DFT results

crystal	space group	case	theory	calculated largest eigenvalue gap in the neighborhood of the Fermi level [eV]	calculated energy of the lowest unoccupied state relative to the highest occupied state [eV]	lab value
BeZnO2	I-42d	Au substituting for Be, 1 in 8	PBE+U	1.400	0.250	-
tetragonal rutile SnO2	-	at a (001) biaxial strain of +3%	HSE06@PBE	2.729	2.729	unstrained SnO2 (P42/mnm): band gap = 3.6 eV (bulk)